LDA predicts that Si₅C₄Ge in #44 has an energy of formation of 0.02 eV per atom.
PBEsol gives HfWO₅ in #26 (remark: doubtful) a hole mass (harmonic mean over directions) of 5.234 m_e.
SevenNet-0 (machine-learned potential) gives ZnSiSb2 in P3m1 a shear modulus (Hill average) of 8.98 GPa, a Young's modulus (Hill average) of 25.43 GPa, an elastic constant C11 of 60.69 GPa, an elastic constant C12 of 45.69 GPa, an elastic constant C13 of 39.67 GPa and an elastic constant C33 of 84.53 GPa.
PBE predicts that HfZr₂Nb₂O₁₀ in #166 (-2% biaxial strain in the (0001) plane) (remark: doubtful) has a density of states within about 0.4 eV of the Fermi level of 0.505 states/eV per atom.